DFT results

the aqueous cleavage of the Ge-O bond of Ge(OH)3-OSi(OH)3 (a cluster model of SiGe's oxide) by H3PO4, 3 further explicit waters, etchant at 1 mol/L, associative path by LC-ωPBE-D3(BJ)/SMD//B3LYP-D4 (remark: this method missed its lab check) => maximum Gibbs energy rise from the reactants or any minimum to a later transition state at 25 °C 41.9 kJ/mol, log10(k_Eyring/s⁻¹) per bond at 25 °C with 1 mol/L etchant 5.4
Si-O bond breaking by HF(aq) in SiO₂ modeled as a Si(OH)₂F-OSi(OH)₃ cluster, associative pathway, 3 additional explicit waters, etchant concentration 1 mol/L by DLPNO-CCSD(T)/CBS//B3LYP-D4 plus ωB97M-V/SMD solvation (remark: this method missed its lab check) => maximum Gibbs energy rise from the reactants or any minimum to a later transition state at 25 °C 47.8 kJ/mol, log10(k_Eyring/s⁻¹) per bond at 25 °C with 1 mol/L etchant 4.4
OH⁻-mediated Si–O bond scission in the SiO₂ model cluster Si(OSiH₃)₂(OCH₃)-OSiH₃ in water, associative pathway, 3 additional explicit waters, etchant concentration 1 mol/L by r²SCAN-D4/SMD//B3LYP-D4 (remark: this method missed its lab check) => maximum Gibbs energy rise from the reactants or any minimum to a later transition state at 25 °C 50.9 kJ/mol, log10(k_Eyring/s⁻¹) per bond at 25 °C with 1 mol/L etchant 3.9
aqueous cleavage of the Si-Si bond of SiH-Si at a corner of a ten-atom cage cut from silicon and capped with H, as on a (111) face (a cluster model of silicon) by HF, microsolvated by 3 extra waters, 1 mol/L etchant, direct reaction without forming an adduct, not the most favorable path found by LC-ωPBE-D3(BJ)/SMD//B3LYP-D4 (remark: this method missed its lab check) => maximum Gibbs energy rise from the reactants or any minimum to a later transition state at 25 °C 148.9 kJ/mol
the aqueous cleavage of the Si-N bond of SiH3-NHSiH3 (a cluster model of hydrogen-rich nitride or polysilazane) by water, 3 further explicit waters, in pure water, an alternative to the lowest path found, associative path by r²SCAN-D4/SMD//B3LYP-D4 (remark: this method missed its lab check; ωB97M-V's Si-N barriers are far below those from measured etch rates) => maximum Gibbs energy rise from the reactants or any minimum to a later transition state at 25 °C 93.8 kJ/mol
the aqueous cleavage of the Si-N bond of Si(NH2)(OH)2-NH2 (a cluster model of silicon nitride) by HF2⁻, 3 further explicit waters, etchant at 1 mol/L, associative path by LC-ωPBE-D3(BJ)/SMD//B3LYP-D4 (remark: this method missed its lab check; ωB97M-V's Si-N barriers are far below those from measured etch rates) => maximum Gibbs energy rise from the reactants or any minimum to a later transition state at 25 °C 41.3 kJ/mol, log10(k_Eyring/s⁻¹) per bond at 25 °C with 1 mol/L etchant 5.6
H₃PO₄-assisted hydrolysis of the Si–O bond in Si(OH)₃-OSn(OH)₃ (tin silicate cluster model) in aqueous solution, associative pathway, 3 additional explicit waters, etchant concentration 1 mol/L by LC-ωPBE-D3(BJ)/SMD//B3LYP-D4 (remark: this method missed its lab check; the metal has fewer neighbors than in many solids, so may react far more easily than its film; the metal may hold too few waters; forms with a further bridge, which can be much lower, were left out) => maximum Gibbs energy rise from the reactants or any minimum to a later transition state at 25 °C 64.2 kJ/mol, log10(k_Eyring/s⁻¹) per bond at 25 °C with 1 mol/L etchant 1.5
the aqueous cleavage of the Si-H bond of Si(GeH3)(OH)2-H (a cluster model of SiGe) by HF, 3 further explicit waters, etchant at 1 mol/L, an alternative to the lowest path found, associative path by PBE0-D3(BJ)/SMD//B3LYP-D4 (remark: this method missed its lab check; a structure keeps a stray imaginary mode) => maximum Gibbs energy rise from the reactants or any minimum to a later transition state at 25 °C 65.9 kJ/mol